Computed values

formula & symmetry & functional & shifted height of the branch point above the conduction-band bottom [eV] \\
\hline
orthorhombic O6SnTl2Zn & No. 73 & derived from HSE06 and from an estimate of the branch point (r2SCAN) & 1.220 \\
orthorhombic Ge15O32Pb & No. 65 & derived from HSE06 and from an estimate of the branch point (r2SCAN) & 0.01 \\
HgZnSnO4 & P4122 & derived from HSE06 and from an estimate of the branch point (r2SCAN) & 1.090 \\